First-principles data

When KNa<sub>2</sub>TlCl<sub>4</sub> (#10) is calculated with r2SCAN+rVV10 shifted to the HSE06 gap, the long-wavelength refractive index is 1.74, the electronic part of the relative permittivity (ε<sub>el</sub>) is 3.04, the optical constant n at 589 nm is 1.78, the Δn (long-wavelength limit) is 0.026, the birefringence Δn at 589 nm is 0.028 and the constringence is 29.

When CaY<sub>2</sub>SnO<sub>6</sub> (#146) is calculated with HSE06 hybrid DFT, the calculated direct gap E<sub>g</sub>^dir is 5.48 eV, the calculated band gap including spin-orbit coupling is 5.28 eV and the calculated E<sub>g</sub>^dir (with SOC) is 5.46 eV.